DFT results

Compound; Symmetry; System; Functional; Remark; Substitution energy E_sub [eV]
gallium aluminum nitride GaAl₂N₃; P6₃mc, #186; Sn substitutional on Ga, 1 out of 8; PET-MAD-S 1.6 (machine-learned potential); -; 1.74
nevskite (bismuth monoselenide); -; Cl substitutional on Se (site 1 of 3), 1 out of 18; DFT (LDA); doubtful: it includes the strain energy of another functional's geometry; -0.26
intermetallic PdAu; R3̄m, #166; Fe substitutional on Pd, 1 out of 16; MACE-MPA-0 (machine-learned potential); -; 0.18
HfTiSi₃Ge; Cm, #8; Mg substitutional on Ti (site 1 of 2), 1 out of 4; optB88-vdW; doubtful: it includes the strain energy of another functional's geometry; 2.55
C11b tungsten disilicide; -; Ge substitutional on Si, 1 out of 18; DFT-PBEsol; -; 0.76
α-Ti; P63/mmc; Ta substituting for Ti, 1 in 36; DFT (r2SCAN); -; 0.36
strontium lead niobium oxide SrPbNb₂O₆; Fm3̄m, #225; Tl substitutional on Pb, 1 out of 4; DFT-PBEsol; doubtful: a reported test of magnetic order or of stability may not show what is said of it; -1.06
L12 AuAg3; Pm-3m; Ga substituting for Au, 1 in 8; MACE-MPA-0 (machine-learned potential); -; 0.06
HfSSe; P3m1, #156; Bi substitutional on S, biaxial ε_∥ = +1.5% on (0001), doping level 1/9; PBE+D3(BJ); -; 3.38
CuPt-ordered InGaAs₂; R3m, #160; P substitutional on As (next to 1 Ga and 3 In), 1 out of 14; MACE-MPA-0 (machine-learned potential); -; -0.16
epsilon-ZrH2; I4/mmm; N substituting for H, 1 in 32; DFT (r2SCAN); -; -1.49
gallium vanadium carbide GaVC₂; P1, #1; Sn substitutional on Ga (site 5 of 5), 1 out of 10; DFT (r2SCAN); doubtful: it includes the strain energy of another functional's geometry; 0.54
barium aluminum silicide BaAlSi; P6̄m2, #187; Sr substitutional on Ba, 1 out of 8; PET-MAD-S 1.6 (machine-learned potential); -; 0.06
magnesium zinc oxide Mg₃ZnO₄; Pm3̄m, #221; N substitutional on O (next to 6 Mg), 1 out of 16; DFT-PBEsol; doubtful: it includes the strain energy of another functional's geometry; 5.99
TiMoC; P3m1; S substituting for C, 1 in 9; DFT-PBE; -; 0.64
GaAs; I-4m2; Sn substituting for As, under -3% of biaxial strain in the (001) plane, 1 in 16; MACE-MPA-0 (machine-learned potential); -; 1.30
Pb₂Sn₄Se₃Te₃; P2/m, #10; Ga substitutional on Pb (next to 2 Se and 4 Te), 1 out of 4; PET-MAD-S 1.6 (machine-learned potential); -; 0.66
Ga₅PAs₄; I4̄, #82; Sn substitutional on Ga (next to 3 As and 1 P), 1 out of 15; MACE-MPA-0 (machine-learned potential); -; 0.88
moissanite-6H (silicon carbide); -; Al substitutional on Si (site 3 of 3), 1 out of 24; RPBE; doubtful: it includes the strain energy of another functional's geometry; 1.54
Pt2S2SeTe; P3m1; P substituting for S (site 2 of 2), 1 in 8; DFT-PBE; doubtful: it includes the strain energy of another functional's geometry; 0.15
GaN; P63mc; Cd substituting for Ga, under +4.5% of biaxial strain in the (0001) plane, 1 in 18; DFT-PBE; -; 3.16
zirconia (ZrO₂); P4₂/nmc, #137; P substitutional on O, 1 out of 16; DFT-PBEsol; -; 9.13
CdHg2Te3; C2; Ga substituting for Hg, 1 in 8; DFT (r2SCAN); -; 0.47
indium sodium oxide InNa₃O₂; Pmmm, #47; Cd substitutional on In, 1 out of 4; DFT-PBE; -; 0.13
indium gallium aluminum arsenide In₂GaAlAs₄; R3m, #160; Pb substitutional on Ga, 1 out of 4; SevenNet-0 (machine-learned potential); -; 0.94
In₂GaTe₂Se; P3m1, #156; Si substitutional on Ga, 1 out of 4; DFT (r2SCAN); -; 1.09
molybdenum disulfide (MoS₂); -; Sb substitutional on Mo in a sheet, 1 out of 12; PET-OMat-S (machine-learned potential); -; 5.10
Bi₃Te₂Se; P3m1, #156; P substitutional on Se (site 1 of 2), 1 out of 6; PET-OMat-S+D3(BJ) (machine-learned potential); -; 1.01
cadmium tin antimonide Cd₆SnSb; P4/mmm, #123; Pb substitutional on Sn, 1 out of 4; PET-OMAD-S (machine-learned potential); -; 0.16
SnC; P3m1; O substituting for C (site 1 of 3), 1 in 12; DFT-PBE; -; -1.93
Y2Sc2AlN5; R3m; O substituting for N (next to 6 Y), 1 in 15; DFT-PBEsol; doubtful; -3.21
SnSiC₂; I4̄2d, #122; Pb substitutional on Sn, 1 out of 8; r2SCAN+rVV10; doubtful: it includes the strain energy of another functional's geometry; 1.47